{"compound": "amorphous HfO2 with 6.7 OH per nm²", "system": "reaction Mo(NMe2)4 → Mo(NMe2)3* + NMe2* (Mo(NMe2)4 = tetrakis(dimethylamido)molybdenum), 1.19 nm² cell", "method": "r2SCAN+rVV10", "remark": "not checked against measurements; one patch of a glass that a learned potential made; other bonds change too", "reaction energy to the adsorbed products relative to the separated reactants (annealed surface) [eV]": -0.34}